Computed values

Q: What does HSE06 give for Al1 Li1 S2 (R-3m)?
A: The computed electronic band gap is 3.49 eV.

Task: estimate the r2SCAN result for W (Pm-3n) (nonmagnetic calculation).
Answer: computed electronic band gap 0.00 eV
Experimentally, W (β, Pm-3n) has a band gap of 0 eV (a metal, no gap).

Q: What does HSE06 give for TiV4MoO9 (P-3)?
A: The computed electronic band gap is 1.56 eV.

Task: estimate the DD-r2SCANH with spin-orbit coupling result for cubic perovskite BaSnO<sub>3</sub>.
Answer: computed electronic band gap 3.56 eV
In experiments on it, the band gap is 3.1 eV (perovskite).